Computed values

Task: estimate the DFT-r2SCAN result for orthorhombic CPRu2Y in #63.
Answer: DOS near E_F (about ±0.4 eV) 0.346 states/eV per atom

Q: What does DFT-r2SCAN give for Ge substituting for Bi in Ca4BiTe2I in I4/mmm (1 in 4) (remark: doubtful: the run may have ended in a false, metastable or unconverged electronic or spin state)?
A: The computed widest band gap in the vicinity of the Fermi level is 0.978 eV and the computed energy gap between occupied and unoccupied states is 0.000 eV.

Q: What does DFT-r2SCAN give for a neutral vacant palladium site (Va(Pd)) (site 2 of 2) in tetragonal Au12InPd3 in #123 (32 atoms per supercell)?
A: The mean radial displacement of the defect's first coordination shell (positive outward) is -0.033 Å and the maximum host-atom displacement is 0.072 Å.

Task: estimate the PET-OMat-S (machine-learned potential) result for a neutral vacant bromine site (Va(Br)) in monoclinic antimony sulfobromide (SbSBr) in #12 (36-site supercell, all Δμ = 0 relative to the elemental phases) (remark: doubtful: it includes the strain energy of another functional's geometry).
Answer: energy of formation 1.77 eV